Computed values

compound; space group; case; functional; result
GdCo4B4; No. 137; +2.4% uniaxial strain along [110]; PBE; "DOS near E_F (about ±0.4 eV) 0.633 states/eV per atom; spin polarization near the Fermi level -0.55 %; highest spin magnetic moment among all atomic sites 6.765 Bohr magnetons; energy difference ΔE with respect to the unstrained lattice 6.001 meV/atom; uniaxial stress (tension positive) 7.972 GPa"
Cr3SiO8; No. 47; -; PBE; "DOS near E_F (about ±0.4 eV) 0.313 states/eV per atom; spin polarization near the Fermi level 99.40 %; highest spin magnetic moment among all atomic sites 1.761 Bohr magnetons"
ZrRe2O8; No. 164; on the lattice of ZrMo2O8; PBE+D3(BJ); DOS near E_F (about ±0.4 eV) 0.415 states/eV per atom
TiVO4; No. 47; -1.5% biaxial strain in the (001) plane; PBE; "DOS near E_F (about ±0.4 eV) 0.375 states/eV per atom; spin polarization near the Fermi level 88.80 %; highest spin magnetic moment among all atomic sites 1.035 Bohr magnetons; energy difference ΔE with respect to the unstrained lattice 8.948 meV/atom; ⟨σ_∥⟩ (tension positive) -9.157 GPa"